Simulation summary

DFT-HSE06 run on orthorhombic hafnium tin oxide HfSnO4 (space group Pmn21) finished: computed band gap = 2.8 eV
r2SCAN+rVV10 run on tetragonal scandium aluminum silicide Sc2AlSi2 (space group P4/mbm) finished: formation energy = -0.8 eV per atom
DFT-HSE06 run on HfZr5Al3N3 (space group Cm) finished: volume = 16 Å³ per atom
HSE12s run on trigonal ZrSSe (space group P3m1) finished: computed smallest direct gap = 2.124 eV
DFT-PBEsol run on rhombohedral Na2SrGeCl6 (space group R3) finished: static dielectric constant = 11
DFT-PBEsol run on triclinic Ba2Te2SeS (space group P1) (remark: without LO-TO splitting) finished: highest zone-center phonon frequency = 199 cm⁻¹
SCAN+rVV10 run on RbCdSbBr3Cl3 (space group P1), -1.6% uniaxial strain along [100] finished: computed band gap = 3.3 eV
DFT-r2SCAN run on monoclinic lanthanum aluminum indium oxide La2AlInO6 (space group P21/c) finished: formation energy = -3.2 eV per atom
r2SCAN+rVV10 run on hexagonal intermetallic MoRu2Ni (space group P-6m2), under 4.5 GPa finished: volume = 13 Å³ per atom
r2SCAN+D3(BJ) run on trigonal tin titanium telluride SnTi2Te6 (space group P-31m) finished: lowest optical phonon at the zone centre (negative if imaginary) = 38.91 cm⁻¹
MVS run on rhombohedral intermetallic BaIr2Ru (space group R3m), constrained to the BaIr2Ni lattice finished: density of states within about 0.2 eV of the Fermi level = 1.169 states/eV per atom, mean Fermi velocity = 2.567 10⁵ m/s
DFT (LDA) run on WC-type MoN (space group P-6m2) (remark: without LO-TO splitting) finished: highest zone-center phonon frequency = 527 cm⁻¹
DFT-r2SCAN run on rhombohedral B2PSb (space group R3m), +1.5% axial strain in the [0001] direction finished: lattice constant a = 3.470 Å, lattice constant c = 34.61 Å, density = 4.813 g/cm³, mean distance to the nearest neighbour = 2.063 Å, shortest distance from Sb to its first shell of neighbours = 2.182 Å, longest distance from Sb to its first shell of neighbours = 2.332 Å
GFN1-xTB (tight binding) run on NbV3C4 (space group Pm-3m) finished: volume = 9 Å³ per atom
PET-OMat-S (machine-learned potential) run on monoclinic Mg4Zn2S4TeSe (space group Cm) finished: lowest optical phonon at the zone centre (negative if imaginary) = 59.75 cm⁻¹
DFT (LDA) run on Al3InAs4 (space group P-43m), at 3 GPa finished: volume = 23 Å³ per atom
PET-OMAD-S+D3(BJ) (machine-learned potential) run on orthorhombic magnesium zinc sulfide MgZn5S6 (space group Pmm2) finished: lowest optical phonon at the zone centre (negative if imaginary) = 51.51 cm⁻¹, mean lattice thermal conductivity at 300 K = 18.73 W/(m K), mean lattice thermal conductivity at 300 K with a single isotope of each element = 19.83 W/(m K)
DFT-PBEsol run on orthorhombic zinc hafnium oxide Zn2HfO4 (space group Imma) finished: volume = 12 Å³ per atom
rev-vdW-DF2 run on 3R-MoSe2 (space group R3m), -0.75% axial strain in the [11-20] direction finished: energy relative to the unstrained cell = 0.646 meV/atom, uniaxial stress, positive in tension = -1.258 GPa
DFT (LDA) run on cubic mercury telluride HgTe (space group F-43m), +2% axial strain in the [111] direction finished: computed band gap = 0.0 eV [experiment: unstrained HgTe (F-43m): band gap 0.0 eV (300 K)]
AM05 run on α-Ti (space group P63/mmc), +1.2% biaxial strain in the (10-10) plane (remark: without LO-TO splitting) finished: highest zone-center phonon frequency = 177 cm⁻¹
DFT-PBEsol run on tetragonal Bi2O2Te (space group I4/mmm), +3% axial strain in the [001] direction finished: density of states within about 0.2 eV of the Fermi level = 0.074 states/eV per atom, energy relative to the unstrained cell = 4.397 meV/atom, uniaxial stress, positive in tension = 2.362 GPa
DFT-r2SCAN run on tetragonal sodium gallium oxide NaGaO2 (space group I-42d), -3% biaxial strain in (100), no Poisson relaxation finished: lowest optical phonon at the zone centre (negative if imaginary) = 164.3 cm⁻¹, mean electronic relative permittivity = 2.959, long-wavelength refractive index (mean over directions) = 1.720
DFT-HSE06 run on tetragonal B2NP (space group P-4m2) finished: computed smallest direct gap = 2.269 eV
HISS run on monoclinic LaYSbSe (space group P2/m) finished: density of states within about 0.4 eV of the Fermi level = 0.350 states/eV per atom, highest zone-centre vibration of the computed cell = 185.4 cm⁻¹
PET-OMat-S (machine-learned potential) run on rhombohedral lithium scandium tin oxide LiScSn2O6 (space group R3), uniaxial strain ∥ [0001]: +2.4%, transverse dimensions constant (remark: without LO-TO splitting) finished: highest zone-center phonon frequency = 624 cm⁻¹
DFT-PBEsol run on trigonal barium indium antimonide BaInSb (space group P3m1) finished: hole mass (harmonic mean over directions) = 0.202 m_e, shear modulus (Hill average) = 15.34 GPa, Young's modulus (Hill average) = 39.84 GPa, elastic constant C11 = 62.77 GPa, elastic constant C12 = 22.69 GPa
DFT-r2SCAN run on tetragonal lanthanum rhodium phosphide LaRhP (space group I41md) finished: resistivity times mean free path, ρλ (along c) = 28.76 10⁻¹⁶ Ω m²
DFT-r2SCAN run on MgIn2SnN4 (space group I-42m), on the lattice of MgGa2SnN4 finished: lowest optical phonon at the zone centre (negative if imaginary) = 125.9 cm⁻¹
r2SCAN+SOC run on trigonal hafnium zirconium tantalum nitride HfZr4TaN6 (space group P3m1) finished: computed band gap = 0.0 eV
PET-MAD-S 1.6 (machine-learned potential) run on rhombohedral indium gallium aluminum arsenide In3GaAlAs5 (space group R3m) finished: volume = 26 Å³ per atom
DFT-r2SCAN run on tetragonal intermetallic Y2AuIn (space group P4/mmm) finished: formation energy = -0.8 eV per atom